We ran RPBE on a Si dangling bond (backed by three C) near the interface of Al2O3 on 4H-SiC(0001) (0.9 Å into the 4H-SiC from interface 1, the Si face, (0001), of 4H-SiC against Al2O3, total charge 0, reaction: Si• + H2 → Si-H + H) (remark: one path at one site in one model; the end was held apart, and is no minimum; the H2 is bound to the site; the same calculation in HSE06 missed its lab check) and found that its energy of the final state relative to the neutral dangling bond alone and H2 in the gas is 1.56 eV.